First-principles data

Q: What does ωB97X-D3(BJ) give for the gas-phase reaction Al(CH3)3 + Si(NH2)(OSiH3)3 → Al(NHSi(OSiH3)3)(CH3)2 + CH4 (second reactant: a molecular model of an amino group on oxide; surface modeled: silicon oxynitride)?
A: The r(H–C) for the bond formed in the second product is 1.10 Å and the Mayer bond order of the new H-C bond in the second product is 1.00.

Q: What does scalar-relativistic Hartree-Fock give for a single gas-phase pair of neutral Sn and Xe atoms (lowest electronic state found, head-on collision, by centre-of-mass energy) (remark: not checked against measurements)?
A: The distance of closest approach at 1000 eV is 0.747 Å and the distance of closest approach at 3000 eV is 0.535 Å.

Task: estimate the ωB97M-V//r2SCAN+rVV10 result for aniline adsorbed on a free monolayer of MoS2, with one top S in 16 missing (coverage 0.72 per nm², intact) (remark: not checked against measurements).
Answer: adsorption energy (negative if bound) -0.74 eV

Task: estimate the transition-state theory on HSE06-D3(BJ)//r2SCAN+rVV10 result for tricarbonyl(trimethylenemethane)ruthenium adsorbed on a full inhibitor layer of 3-hexyne (bound by hexyne + H* → C6H11*; 2.5 per nm²), less one molecule per cell, on amorphous HfO2 with 6.7 OH per nm² (1.19 nm² cell) (remark: not checked against measurements; one patch of a glass that a learned potential made; with estimated vibrations).
Answer: E_a(molecular desorption, 250 °C) in the Arrhenius rate law 0.79 eV, base-10 logarithm of the rate constant for desorption of the intact molecule in s⁻¹ at 150 °C 8.1, base-10 logarithm of the rate constant for desorption of the intact molecule in s⁻¹ at 250 °C 9.9 and base-10 logarithm of the rate constant for desorption of the intact molecule in s⁻¹ at 350 °C 11.1

Q: What does rev-vdW-DF2 give for rhombohedral NiO (nickel oxide) (R-3m, No. 166) (remark: open d shells are described poorly without a U)?
A: The nearest-neighbour Ni-Ni distance is 2.936 Å, the d_min(Ni-O) is 2.082 Å and the nearest-neighbour O-O distance is 2.936 Å.

Q: What does optB88-vdW//r2SCAN+rVV10 give for the reaction [C5H7O2]* + MoO2Cl2 → Cl* + [C5H7O2]MoO2Cl* at a full inhibitor layer of acetylacetone (enol) (bound by Hacac + OH* → C5H7O2* + H2O; 3.6 per nm²), less one molecule per cell, on amorphous Al2O3 with 7.2 OH per 100 Å² of surface (1.11 nm² cell) (remark: not checked against measurements; a surface atom is drawn up, over an unknown barrier; one patch of a glass that a learned potential made; the slab has a lower form)?
A: The ΔE_r for forming the adsorbed products from the non-interacting reactants is -0.30 eV.

Q: What does optB88-vdW//rev-vdW-DF2 give for the reaction Co(EtCp)2* + H* → Co(EtCp)* + EtCpH* on Al/Co-terminated CoAl(110) (EtCpH: 1-ethylcyclopentadiene) (remark: the same calculation in rev-vdW-DF2 missed its lab check; DFT didn't follow the whole path)?
A: The reaction barrier referenced to the separately adsorbed reactants is 1.25 eV.

Task: estimate the r2SCAN meta-GGA result for a Cr substitutional on In in rhombohedral ZnInGaO4 (indium gallium zinc oxide) (R3m, No. 160) (ordered model, neutral, 3 unpaired electrons).
Answer: d_Cr–O (3 nearest O) 2.04 Å, Cr–O stretching force constant for the 3 nearest O neighbors 3.3 eV/Å², interatomic distance r between Cr and its 4th–6th closest O atoms 2.05 Å and bond-stretching force constant k between Cr and its 4th through 6th closest O atoms 2.9 eV/Å²

Task: estimate the r2SCAN ΔSCF on r2SCAN+rVV10 geometries result for a Si atom (in Cl3Si; bonded to 3 Cl, and to O of the surface) of the adsorbed product of the step O-H* + SiCl4 → O-SiCl3* + HCl on (-111)-oriented monoclinic ZrO2 after surface hydroxylation (4.5 × 10¹⁴ OH/cm² in bridging sites) (coverage 0.75 per nm²) (remark: its lab check passed, but had no case like this; the product may have lower forms).
Answer: Si 2p3/2 core-electron binding energy (CEBE) from the adsorbate-free substrate's vacuum level on a scale anchored to one measured line 108.01 eV

Q: What does HSE06 hybrid DFT give for a N-site vacancy in orthorhombic Si2N2O (disilicon dinitride oxide) (Cmc21, No. 36) (charge +2, spin 1/2, about C1 symmetry, nucleus: N with 3 Si at 1.69 to 1.74 Å, 1.69 Å from the atom with the most spin) (remark: this charge is never the stable one)?
A: The local p-channel spin population (PAW-sphere projection) is 0.036 electrons.

Q: What does r2SCAN meta-GGA give for bismuth on a tungsten site at a coherent twin boundary (CTB) on (112) in cubic W (tungsten) (Im-3m, No. 229) (remark: not checked against measurements)?
A: The segregation energy at the site closest to the fault plane (negative = bound) is -0.457 eV and the minimum segregation energy among sites near the fault, negative if attractive is -0.647 eV.

Task: estimate the r2SCAN+rVV10 result for wurtzite AlN with Mg on 8.33% of the cation sites and Ti on 8.33% of the cation sites ((0001) film at +3% biaxial strain, one quasi-random Al40Mg4Ti4N48 cell) (remark: not checked against measurements).
Answer: static dielectric tensor component ε_11 = ε_22 at constant strain (3 ∥ c) 9.15 and ε_33^S (static) 12.21

Task: estimate the r2SCAN meta-GGA result for an In atom (bonded to 4 O; 3.52 Å from the defect) at an O vacancy (charge 0; the missing O was bonded to 1 In, 1 Ga and 1 Zn; nearest metals Ga at 1.4 Å, In at 1.8 Å, Zn at 2.5 Å, In at 3.5 Å and In at 3.5 Å) in amorphous InGaZnO_x (In/Ga/Zn molar ratio 1/1/4) (remark: such values missed their lab check, which had only other elements; a learned potential made the glass).
Answer: QCC C_Q for In-115 281 MHz and η (EFG) 0.21

Task: estimate the PBEsol (partly with r2SCAN force constants) + T-matrix and Boltzmann transport result for a Mg substitutional on Si in zinc-blende GeSi (F-43m, No. 216) (ordered model, charge -2, no free-carrier scattering, 1e20 defects/cm³) (remark: the same calculation in r2SCAN missed its lab check on dopants that give free carriers; the change in the bonds probably reaches beyond the atoms calculated; the real, disordered material conducts heat much less well).
Answer: average rate of phonon scattering by defects at 0.5 THz 0.050 ns⁻¹, average rate of phonon scattering by defects at 1 THz 0.96 ns⁻¹, average rate of phonon scattering by defects at 1.5 THz 9.7 ns⁻¹, average rate of phonon scattering by defects at 2 THz 190 ns⁻¹, average rate of phonon scattering by defects at 3 THz 91 ns⁻¹ and average rate of phonon scattering by defects at 4 THz 72 ns⁻¹

Task: estimate the ωB97M-V/SMD//B3LYP-D4 with 12 explicit outer waters and a learned potential's vibrations result for the coordination change in water from six-coordinate octahedral [In(OH)3(H2O)3] to five-coordinate trigonal bipyramidal [In(OH)3(H2O)2] (both in the singlet state) (balanced by liquid water) (remark: not checked against measurements; unsure by about 10 kJ/mol).
Answer: Gibbs energy change under standard-state conditions at 25 °C 15.0 kJ mol⁻¹

Task: estimate the r2SCAN+rVV10 result for Hf0.5Zr0.5O2 in the orthorhombic Pbcn structure with 37.5% Ti substitution on the cation sublattice (stress-free, one quasi-random Ti12Hf10Zr10O64 cell).
Answer: Bader charge of Ti (average) 2.37 e, Bader charge of Hf (average) 2.73 e, Bader charge of Zr (average) 2.70 e and Bader charge of O (average) -1.29 e

Q: What does r2SCAN meta-GGA give for 30° Shockley partials in cubic BN (boron nitride) (F-43m, No. 216) (Burgers vector 1/6⟨112⟩, line along ⟨110⟩, glide plane (111), core structure: shuffle set, without the glide set's core column, dipole array with cores 12 Å apart) (remark: not checked against measurements)?
A: The mean core energy of the B and N cores for a core radius of one Burgers vector is 1.584 eV/Å, the average line energy of the B- and N-terminated dislocation cores, sum of core, elastic strain and fault terms is 2.429 eV/Å, the Kb²/4π is 0.439 eV/Å and the excess volume per unit length, mean of the B and N cores is 2.4 Å³/Å.

Task: estimate the r2SCAN on r2SCAN+rVV10 geometries result for a C atom (in C8H13Pt; bonded to 3 H and Pt, and to 2 Mo of the surface) of the adsorbed product of the step Pt(MeCp)Me3 → Pt(MeCp)Me2* + Me* on uncovered (110) face of molybdenum (coverage 0.89 per nm²) (remark: the product may have lower forms).
Answer: initial-state Bader charge of C (no core hole) -0.33 e, Bader charge of C with the core hole (hole charge included) -1.11 e and extra electrons in the adsorbate's Bader volumes with the core hole relative to the ground state (overestimate of charge transfer) 0.68

Task: estimate the r2SCAN meta-GGA result for an In atom (bonded to 5 O and 1 H; to 5 O without the defect; 1.79 Å from the defect) at interstitial H (charge -1; as H on metal; nearest metals Ga at 1.7 Å, In at 1.8 Å, Zn at 2.7 Å, In at 3.2 Å and In at 3.3 Å) in amorphous InGaZnO_x (In/Ga/Zn molar ratio 3/1/1) (remark: not checked against measurements; a learned potential made the glass; usually not the lowest form at this charge; without the cell's charged background, about 0.2 eV higher per unit of positive charge; with the core hole its sign may differ).
Answer: initial-state In 1s core-level binding energy shift relative to the In average in the defect-free film 0.02 eV and In 1s binding energy shift without final-state effects, relative to the same atom in the absence of the defect -0.41 eV

Q: What does HSE06 on r2SCAN geometries give for a Zn atom (bonded to 4 O; 3.58 Å from the defect) at interstitial H (charge -1; as a hydroxyl; nearest metals Zn at 2.5 Å, In at 2.6 Å, In at 2.7 Å, Zn at 2.8 Å and In at 2.8 Å) in In-Zn-O in the amorphous phase (In:Zn at. ratio 1:1) (remark: such values missed their lab check; a learned potential made the glass; it may ionize in a larger cell; metals trap two of the electrons, and in HSE06 such forms are almost never as stable as charge +1; includes a lasting rearrangement of the glass)?
A: The C_Q (e²qQ/h) of ⁶⁷Zn is 26.6 MHz.

Q: What does PBE0-D3(BJ)//ωB97X-D3(BJ) give for the gas-phase reaction Si(CH3)3(N(CH3)2) + SiH(NH2)3 → SiH(CH3)3 + Si(NH2)3(N(CH3)2) (second reactant: a molecular model of a hydride on nitride; surface modeled: silicon nitride) (remark: not checked against measurements)?
A: The activation enthalpy ΔH‡ at 298 K for the singlet pathway from isolated reactants is 90.0 kJ mol⁻¹.

Task: estimate the DFT (PBEsol) result for Pca2₁ ZrO2 with 6.25% Ti on the cation sites ((001) film at +1% biaxial strain, one quasi-random Zr30Ti2O64 cell, single domain, axis 1 the long one and 3 along the polarization as counted from fluorite) (remark: not checked against measurements).
Answer: elastic stiffness C44 75 GPa, elastic stiffness C55 62 GPa and elastic stiffness C66 101 GPa

Q: What does r2SCAN meta-GGA give for an In atom (bonded to 5 O at 2.04 to 2.45 Å) in amorphous InGaZnO_x (In/Ga/Zn molar ratio 3/1/2) (defect-free, quenched sample 6) (remark: such values missed their lab check, which had only other elements; a learned potential made the glass)?
A: The QCC C_Q for In-115 is -283 MHz and the η (EFG) is 0.84.

Task: estimate the r2SCAN-D4/SMD//B3LYP-D4 result for the aqueous cleavage of the Si-H bond of Si-H on the dimer of a nine-atom cage cut from Si(100) and capped with H (a cluster model of silicon) by F⁻ (3 further explicit waters, etchant at 1 mol/L, associative path) (remark: this method missed its lab check).
Answer: Gibbs free energy of the reactant complex relative to the separated reactants at 25 °C 30.2 kJ mol⁻¹, Gibbs activation energy ΔG‡ of TS1 measured from the separate reactants (2 H transfers with formation of the Si-O bond, 25 °C) 91.6 kJ mol⁻¹, ΔG(INT1, adduct) at 25 °C relative to separated reactants 90.7 kJ mol⁻¹, Gibbs energy of the second transition state relative to the separated reactants (Si-F forms, Si-O breaks and 3 H transfers, 25 °C) 130.8 kJ/mol, second-intermediate free energy referenced to the free reactants (adduct, 25 °C) 49.4 kJ mol⁻¹ and Gibbs energy of the third transition state relative to the separated reactants (Si-H breaks and H transfer, 25 °C) 115.7 kJ/mol